Calculated properties

Formula	Space group	Case	Theory	Remark	Result	observed
CdZnTe2	R3m	-	MACE-MPA-0 (machine-learned potential)	-	lowest zone-center optical phonon frequency (negative if imaginary) 32.10 cm-1	-
rhombohedral HgZn<sub>4</sub>S<sub>4</sub>Se	R3m	-	Stillinger-Weber (force field)	-	lowest zone-center optical phonon frequency (negative if imaginary) 39.10 cm-1	-
monoclinic Cu<sub>2</sub>CdZnO<sub>4</sub>	Cm	-	MACE-MPA-0 (machine-learned potential)	-	lowest zone-center optical phonon frequency (negative if imaginary) 50.03 cm-1	-
rhombohedral HfV<sub>3</sub>N<sub>4</sub>	R-3m	-	GFN1-xTB (tight binding)	doubtful: it relaxed to a cell whose proportions differ from the given one's by over 8%	lowest zone-center optical phonon frequency (negative if imaginary) 84.70 cm-1	-
MgO	Fm-3m	+3% uniaxial strain along [111], other dimensions held	PBEsol	-	lowest zone-center optical phonon frequency (negative if imaginary) 364.3 cm-1; mean electronic dielectric constant ε<sub>∞</sub> 3.207; static refractive index n(0) averaged over directions 1.791; Δn (n<sub>e</sub> − n<sub>o</sub>) 0.014	unstrained MgO (Fm-3m): electronic permittivity = 2.95 (square of refractive index), refractive index = 1.7366 (at 589 nm, isotropic)
orthorhombic GeSi<sub>2</sub>	Imma	P = 4.5 GPa	GFN1-xTB (tight binding)	-	lowest zone-center optical phonon frequency (negative if imaginary) 78.55 cm-1	-
tetragonal bismuth arsenate	I-4	-	PBEsol	-	lowest zone-center optical phonon frequency (negative if imaginary) 46.09 cm-1	-
hexagonal-diamond germanium	P6<sub>3</sub>/mmc	-	PET-OMAD-S (machine-learned potential)	-	lowest zone-center optical phonon frequency (negative if imaginary) 60.51 cm-1	-
rhombohedral Ga<sub>2</sub>Al<sub>3</sub>Sb<sub>4</sub>As	R3m	-	MACE-MPA-0 (machine-learned potential)	-	lowest zone-center optical phonon frequency (negative if imaginary) 35.82 cm-1	-
orthorhombic BST50	Amm2	(001) in-plane biaxial strain of +3%	PBEsol	-	lowest zone-center optical phonon frequency (negative if imaginary) -222.4 cm-1; mean electronic dielectric constant ε<sub>∞</sub> 6.118; static refractive index n(0) averaged over directions 2.473	Ba0.5Sr0.5TiO3 (alloy, Pm-3m): electronic permittivity = 5.43 (298 K, square of refractive index, film deposited at 25% OMR, refractive index squared), refractive index = 2.37 (film, at 600 nm, 298 K)
rhombohedral TiSiC<sub>2</sub>	R3m	-	PET-OMat-S (machine-learned potential)	-	lowest zone-center optical phonon frequency (negative if imaginary) 151.9 cm-1	-
fluorite-type scandium dihydride	-	(001) in-plane biaxial strain of +3%	LDA	-	lowest zone-center optical phonon frequency (negative if imaginary) 1007 cm-1	-
orthorhombic boron nitride	Fmm2	uniaxial [010] strain of +2%	rev-vdW-DF2	-	lowest zone-center optical phonon frequency (negative if imaginary) 748.1 cm-1	-
WC-type niobium nitride	P-6m2	uniaxial [0001] strain of -1%	r2SCAN	-	lowest zone-center optical phonon frequency (negative if imaginary) 527.2 cm-1	-
trigonal Ga<sub>2</sub>SbAs	P3m1	-	MACE-MPA-0 (machine-learned potential)	-	lowest zone-center optical phonon frequency (negative if imaginary) 51.06 cm-1	-
tetragonal AgAlH<sub>4</sub>	I4<sub>1</sub>/a	using the NaAlH<sub>4</sub> cell parameters	PBEsol	-	lowest zone-center optical phonon frequency (negative if imaginary) -90.26 cm-1	-